First-principles data

According to HSE06 on r2SCAN geometries, an O atom (bonded to 2 In and 1 Ga; 2.72 Å from the defect) at an O vacancy holding two H (charge +2; as one H on metal and a hydroxyl; the missing O was bonded to 2 In and 1 Ga; nearest metals Ga at 1.8 Å, In at 2.3 Å, In at 2.9 Å, In at 3.7 Å and Ga at 3.7 Å) in a-InGaO (In:Ga = 1:1) (remark: such values missed their lab check; a learned potential made the glass) has an electric quadrupole coupling constant C_Q of the O-17 nucleus of 3.87 MHz.

At the harmonic transition-state theory on optB88-vdW//rev-vdW-DF2 level, CH3CH2OH* decomposition to CH3CHOH* + H* over Ir(111) in the presence of coadsorbed ethylcyclopentadienyl (EtCp) at 1.9 nm⁻² (1.61 nm² surface supercell) (remark: the same calculation in rev-vdW-DF2 missed its lab check on clean surfaces' barriers; any barrier to entering the layer is left out) shows a log10 γ (reaction probability per gas-phase collision with the surface, no blocking by the layer, 300 °C) of -2.7.

At the LAK on r2SCAN geometries level, V-doped SiGe (F-43m, 3.7×10²⁰ cm⁻³, 1.56% of Si sites substituted) (ordered-alloy model without spin-orbit coupling, periodic arrangement of neutral dopant atoms, undoped bulk r2SCAN cell dimensions) (remark: the same calculation in HSE06 missed its lab check) shows a computed hole-induced band gap change in the pristine host (jellium model, equal carrier density) of 0.007 eV, an optical effective mass for the same hole doping modelled by a uniform neutralising background instead of dopants of 0.314 mₑ and an unscreened intraband plasma energy ħω_p of the undoped host cell charged with an equal number of holes in jellium of 1.27 eV.

At the HSE level, the Si–Sc complex (Si_Hf–Sc_Hf) in ordered Hf0.5Zr0.5O2 (No. 7) (polar orthorhombic phase, Hf and Zr in alternate (001) planes, charge 0, spin 1/2, about C1 symmetry, nucleus: O with 1 Sc at 2.04 Å, 1 Zr at 2.10 Å and 1 Hf at 2.17 Å, 2.93 Å from the atom with the most spin) (remark: a lower, rearranged state exists) shows an isotropic ¹⁷O HFCC of -4.66 MHz, an anisotropic ¹⁷O hyperfine coupling constant b (A∥ = a + 2b) of -3.66 MHz, a ¹⁷O quadrupole coupling constant of 1.39 MHz, an electric field gradient asymmetry parameter of 0.48, a spin density integrated over the atom's Voronoi cell of 0.020 electrons and a s-projected spin magnetization within the atom's PAW sphere of 0.001 electrons.

At the PBEsol ΔSCF on r2SCAN+rVV10 geometries level, a surface N atom (bonded to H and Si, and to C of the adsorbate; level with the adsorbate-free surface's top heavy atom) beside reacted CF2 (turned into CHF2 (with H from the slab, on N)) on Si(100)(2×1) with 0.5 ML NH2 and 0.5 ML H paired on each dimer, with NH2 confined to one side of the row (coverage 0.85 × 10¹⁴ cm⁻²) (remark: other products may be lower) shows a N 1s core ionization energy (relative to the vacuum level of the surface with no adsorbate, calibrated using one experimental peak) of 403.20 eV.

According to r2SCAN on r2SCAN+rVV10 geometries, a surface Rh atom (bonded to 9 Rh, and to I of the adsorbate; 0.1 Å above the adsorbate-free surface's top heavy atom; one of 7 alike) beside intact adsorbed TiI4 on pristine Rh(111) (coverage 1.01 × 10¹⁴ cm⁻²) (remark: partly dissociated, with a bond stretched by over 18%; at best metastable, as a reacted form is lower) has a net Bader charge of the rhodium atom in the ground state of -0.02 e, a final-state partial charge on Rh from Bader analysis, including the charge of the core hole of -0.13 e and a spread of the Rh 3d5/2 initial-state shifts across like atoms (highest minus lowest) of 0.11 eV.

According to HSE, the H–Mg complex (H_i–Mg_Al) in wurtzite AlN (charge +1, spin 1/2, about Cs symmetry, nucleus: Al with 4 N at 1.87 to 1.91 Å, 1.91 Å from the atom with the most spin) (remark: the isotropic part lacks core polarization) has an aluminum-27 A-tensor principal value closest to zero of -24.3 MHz, an intermediate-magnitude principal value of the ²⁷Al hyperfine tensor of -28.8 MHz and a principal ²⁷Al hyperfine coupling of largest magnitude of -30.0 MHz.

According to GGA-PBEsol, the Cu(111)/Si-terminated 3C-SiC(111) coincidence interface containing Ga (1 solute per 0.72 nm², 13:9 surface unit cell match, twist angle 13.9°, SiC strain -1.4% and -1.4%) (remark: the same calculation in r2SCAN missed its lab check; an idealized interface, with no sites tried inside the SiC; the conductor would break within itself first; includes a transfer of charge that parted faces wouldn't have) has a Rice-Wang change in work of separation per solute atom, solute on the SiC fracture surface (negative if embrittling) of -1.30 eV.

At the RPBE on r2SCAN geometries level, vacancy-mediated migration of Pt in AlMo3 (No. 223) (substitutional on the Mo site, paired with a Mo vacancy, chemical potentials limited by the elemental phases or spontaneous vacancy formation, competing compounds neglected) (remark: the same calculation in r2SCAN missed its lab check; an upper bound; diffusion in real samples may be far faster) shows a Q with thermal equilibrium vacancies (Mo-rich limit) of 5.32 eV and a Q with thermal equilibrium vacancies (Al-rich limit) of 5.01 eV.

According to RPBE, Be on Zr's site in rock-salt ZrN (Fm-3m) (remark: not checked against measurements) has a minimum principal component of the elastic dipole tensor (positive = expansive) of -7.7 eV, a P2, elastic dipole tensor eigenvalue with P1 ≤ P2 ≤ P3 (positive for expansion) of -7.7 eV and a largest principal value of the elastic dipole tensor (positive for lattice expansion) of -1.4 eV.

At the RPBE//r2SCAN+rVV10 level, the removal of one surface atom as Ru(g) on Ru(10-10) slab, initially bare, with F surface coverage of 2.2 atoms per square nanometre (surface unit cell of 0.92 nm²) (remark: not checked against measurements; an upper bound; its electronic state is in doubt; not fully relaxed; r2SCAN+rVV10's magnetism here may be an artefact) shows a removal energy of the most easily removed site found, with surface species providing any ligands of 6.80 eV.

At the TASK level, an H interstitial near the Al2O3/Al0.25Ga0.75N(0001) interface (a-Al2O3 on N-face Al0.25Ga0.75N(000-1), interface 2, 4.6 Å into the a-Al2O3, 1 O neighbours for q = +1, 2 Al for q = -1) (remark: one site in one model; one charge is only metastable; its depth differs with its charge; the same calculation in HSE06 missed its lab check) shows a Fermi level position above the Al0.25Ga0.75N VBM where the stable charge state changes between +1 and 0 of 4.48 eV.

According to ωB97M-V/C-PCM//B3LYP-D4, the aqueous cleavage of the Si-N bond of Si(CH3)(NH2)2-NHSiH3 (a cluster model of SiCN) by H2F3⁻ (3 further explicit waters, etchant at 1 mol/L, an alternative to the lowest path found, associative path) (remark: this method missed its lab check; rough, as a constrained structure stands in for a saddle; ωB97M-V's Si-N barriers are far below those from measured etch rates) has a Δ‡G at 25 °C (greatest increase from the reactants or any preceding local minimum) of 41.4 kJ/mol.

At the RPBE//rev-vdW-DF2 level, adsorbed SiHCl2 on the Si-terminated CoSi2(111) slab with a preadsorbed iPr-amd coverage of 1.3 nm⁻² (1.49 nm² cell, iPr-amd: N,N'-diisopropylacetamidinate) (remark: the same calculation in rev-vdW-DF2 missed its lab check on clean surfaces; the clean surface's cell may differ in width) shows an adsorption energy relative to that on the clean surface (positive = destabilized) of 0.68 eV.

According to rev-vdW-DF2, atomic Rh adsorbed on Si-terminated MnP-type RhSi(011) (axes b < a < c) precovered with 2.5 Cl per nm² (1.58 nm² cell) (remark: this method missed its lab check on clean surfaces) has a ΔE_form vs. Rh(s) of 0.62 eV and an adsorption energy relative to that on the clean surface (positive = destabilized) of -0.09 eV.

At the HSE level, an interstitial Pd atom (Pd_i) in trigonal YOF (remark: a lower state may be missing; this method missed its lab check on levels) shows a full width at half maximum of the emission band at 300 K for electron capture at charge +1 of 0.68 eV.

According to RPBE on r2SCAN geometries, hafnium interstitial in amorphous Ta4N5 (starting positions at the largest voids, after relaxation, mean over sites) (remark: the same calculation in r2SCAN missed its lab check; a learned potential made the glass; an estimate, as the glass settled further at some sites; some hops don't start from their lowest state; some hops end in hardly any well; single hops understate the barrier to diffusion) has a solution energy at the easiest hop's saddle against bulk Hf of 0.77 eV.

At the r²SCAN level, Al on Si's site next to Al on Si's site in HfSiO4 (I41/amd) (charge 0, C1 symmetry, atom: the defect's O, with 1 O, 1 Al and 2 Hf as neighbours) shows an Einstein frequency along the stiffest axis (all other atoms fixed) of 644 cm-1, a middle principal Einstein frequency of the atom with the rest of the lattice held fixed of 606 cm-1 and an Einstein-oscillator wavenumber ν̃_E for one atom vibrating along its axis of smallest force constant in an otherwise rigid lattice of 339 cm-1.

According to ωB97M-V//ωB97X-D3(BJ), the gas-phase dissociation SnMe2(NMe2)⁺ → SnMe2 + NMe2⁺ (rearranged) (remark: not checked against measurements) has a dissociation energy (T = 0 K) of 1.28 eV.

According to r²SCAN, an In atom (bonded to 5 O; 3.74 Å from the defect) at an O vacancy with one H 4.3 Å away (charge +1; as H on metal; the missing O was bonded to 3 Ga and 1 Zn; the metals nearest to the vacant site are Ga at 2.1 Å, Zn at 2.2 Å, Ga at 2.4 Å, Ga at 2.5 Å and Ga at 3.1 Å) in InGaZnO4 (amorphous, low density, 5.53 g/cm³) (remark: not checked against measurements; a learned potential made the glass; the structure isn't a minimum in HSE06; without the cell's charged background, about 0.2 eV higher per unit of positive charge; with the core hole its sign may differ) has an initial-state In 1s binding energy relative to the average for indium in the defect-free film of 0.20 eV and a ΔEB(In 1s, initial state) with respect to the same site in the defect-free cell of 0.20 eV.

At the BEEF-vdW on rev-vdW-DF2 geometries level, an ordered monolayer of the thiol C6HF5S (R-SH → RS* + ½ H2, R = pentafluorophenyl) on pristine Al(111) (molecules packed at 3.63 per nm², 2 to a cell) (remark: not checked against measurements) shows a substrate work function before coating of 4.30 eV.

At the r2SCAN on HSE06 geometries level, the vacancy–O complex (V_In–O_P) in zinc-blende InP (No. 216) (charge -1, spin 1/2, about Cs symmetry, nucleus: In with 4 P at 2.55 to 2.57 Å, 2.55 Å from the atom with the most spin) shows a spin density integrated over the atom's Voronoi cell of -0.001 electrons.

According to HSE06-D3(BJ)//r2SCAN+rVV10 with a ωB97M-V cluster correction, the reaction Br* + H* → HBr(g) (recombinative desorption) at the two atoms of one dimer (Ge-Br and Sn-H) on otherwise Cl-covered Ge(001)-2×1 (2.56 nm² cell) (remark: not checked against measurements) has an energy of reaction to the separated products of 1.79 eV, a reaction energy ΔE before by-product desorption, products adsorbed of 1.14 eV and a desorption energy of the gas-phase product of 0.65 eV.

At the r2SCAN+rVV10//rev-vdW-DF2 level, gaseous Ti2(iPr-amd)2Cl6 in the saturated vapor over solid Ti2(iPr-amd)2Cl6 (2 formula units per primitive cell of the P21/c molecular crystal) (remark: the same calculation in rev-vdW-DF2 missed its lab check on differences between like compounds; melting and decomposition are ignored) shows a mole fraction in the saturated vapor at a total pressure of 1 Torr of 6.6e-09.